Compound	Symmetry	Method	Alloy formation enthalpy from the C2 parent compounds Sn2S3Se and Ge2S3Se [meV atom⁻¹]
triclinic ordered Sn0.5Ge0.5S1.5Se0.5	P1	DFT-LDA	-3.277